Simulation summary

GGA-PBEsol run on Mo (molybdenum), (111)-oriented film, about 10 Å thick, with Nb for the outermost Mo finished: near-Fermi-level density of states (DOS, window half-width ≈ 0.2 eV) = 1.016 states/eV per atom
LDA run on W2GeSi3 (Amm2) (remark: doubtful) finished: near-Fermi-level density of states (DOS, window half-width ≈ 0.2 eV) = 0.121 states/eV per atom
GGA-PBEsol run on NiFe (10-11) (R-3m), 6.4 Å film finished: near-Fermi-level density of states (DOS, window half-width ≈ 0.2 eV) = 1.111 states/eV per atom, spin polarization near the Fermi level = -66.61 %, highest spin magnetic moment among all atomic sites = 2.771 μB
GGA-PBE run on K (potassium metal) (Im-3m) finished: near-Fermi-level density of states (DOS, window half-width ≈ 0.2 eV) = 0.724 states/eV per atom, mean Fermi speed = 8.385 10⁵ m/s
GGA-PBE run on AuCu (11-20) (P-6m2), 8.6 Å film finished: near-Fermi-level density of states (DOS, window half-width ≈ 0.2 eV) = 0.342 states/eV per atom
PW91 run on L10 AuAg (P4/mmm) finished: near-Fermi-level density of states (DOS, window half-width ≈ 0.2 eV) = 0.245 states/eV per atom, mean Fermi speed = 11.59 10⁵ m/s
GGA-PBEsol run on K2RhF6, (10-10) film, about 10 Å thick, with Cs for the outermost K finished: near-Fermi-level density of states (DOS, window half-width ≈ 0.2 eV) = 0.817 states/eV per atom, spin polarization near the Fermi level = -98.01 %, highest spin magnetic moment among all atomic sites = 0.526 μB
rVV10 run on rock-salt ScC (Fm-3m) finished: near-Fermi-level density of states (DOS, window half-width ≈ 0.2 eV) = 0.727 states/eV per atom, mean Fermi speed = 5.557 10⁵ m/s
PBE+D3 run on Si3GeSn2 (P3m1) (remark: doubtful) finished: near-Fermi-level density of states (DOS, window half-width ≈ 0.2 eV) = 0.019 states/eV per atom
GGA-PBEsol run on BaMgSi (P4/nmm) finished: near-Fermi-level density of states (DOS, window half-width ≈ 0.2 eV) = 0.125 states/eV per atom
revPBE run on BaFe2PAs (I4mm) finished: near-Fermi-level density of states (DOS, window half-width ≈ 0.2 eV) = 0.562 states/eV per atom
GGA-PBEsol run on Ta2Nb2C3 (11-20) (R3m), 6.2 Å film finished: near-Fermi-level density of states (DOS, window half-width ≈ 0.2 eV) = 0.715 states/eV per atom
r²SCAN run on ZrTiNbN3 (010) (Imm2), 8.8 Å film finished: near-Fermi-level density of states (DOS, window half-width ≈ 0.2 eV) = 0.420 states/eV per atom
GGA-PBE run on B2 RuAl (Pm-3m), (110) surface, 8.4 Å film finished: near-Fermi-level density of states (DOS, window half-width ≈ 0.2 eV) = 0.842 states/eV per atom
revPBE run on Mn2CoNiP2 (010) (P21/m), 5.1 Å film finished: near-Fermi-level density of states (DOS, window half-width ≈ 0.2 eV) = 0.682 states/eV per atom, spin polarization near the Fermi level = 0.80 %, highest spin magnetic moment among all atomic sites = 3.280 μB
r²SCAN run on Fe6Co5Ni (010) (Cmmm), 11.9 Å film finished: near-Fermi-level density of states (DOS, window half-width ≈ 0.2 eV) = 0.532 states/eV per atom, spin polarization near the Fermi level = -51.50 %, highest spin magnetic moment among all atomic sites = 3.141 μB